compound & symmetry & case & theory & remark & result \\
\hline
Au2Ag7Ga2 & C2/m, No. 12 & (110)-oriented surface, thickness t = 9.3 Å & r²SCAN & - & DOS near EF (about ±0.2 eV) 0.325 states/eV per atom \\
ErNiC2 & Amm2, No. 38 & - & GGA-PBEsol & - & cell volume per atom 11.7 A^3/atom \\
PbP2O6 & P21/c, No. 14 & neutral vacant P site (Va_P) (site 1 of 4), 72-atom supercell, elemental reference states & GGA-PBEsol & - & ΔEf 10.08 eV \\
PtPd2Al & Fmmm & Pb substituting for Al, 1 in 8 & HSE & - & substitution energy E_sub 2.06 eV \\
NaLiTe & P4/nmm & - & evGW0@r²SCAN & - & calculated minimum direct band gap 4.013 eV \\
Ag2V3S6Te & P-62m, No. 189 & S-site N (N_S) (4-fold site), doped with 5.56% nitrogen & DFT-LDA & - & DOS near EF (about ±0.4 eV) 0.421 states/eV per atom \\
ordered Cd0.8Zn0.2S & - & (010)-cut slab, film thickness ~10 Å, {110}-oriented with respect to the parent cubic axes, O in place of the outermost S & TASK & - & IP 5.32 eV \\
BaSrAg2Zn2 & P-3m1 & neutral Sr vacancy, 24-atom cell, from the pure elements & r²SCAN & - & ΔEf 2.55 eV \\
ZrSeTe & P21/m, No. 11 & freestanding sheet, layer number N = 1 & r²SCAN+D3(BJ) & doubtful: the gap is so narrow that the bands may be crossed or inverted & calculated minimum direct band gap 0.317 eV \\
CoTiRhSe4 & Cm & (010) surface, 8.7 Å film & r²SCAN & - & E_surf 0.76 J m⁻² \\
Ta2NbMo9 & Immm, No. 71 & - & GGA-PBEsol & - & DOS near EF (about ±0.4 eV) 0.509 states/eV per atom; arithmetic mean of the Voigt and Reuss shear moduli 115.1 GPa; Hill-averaged Young's modulus 301.2 GPa; maximum zone-centre vibrational frequency of the computational cell 259.3 1/cm; excess enthalpy over a mechanical mixture of Fm-3m NbMo3 and Fm-3m TaMo3 -0.246 meV per atom; ν_VRH 0.308 \\
In3GaSe4 & Cm & - & r²SCAN+D3(BJ) & - & a-axis lattice constant 7.926 angstrom; lattice parameter b 33.47 angstrom; lattice constant c 3.952 angstrom \\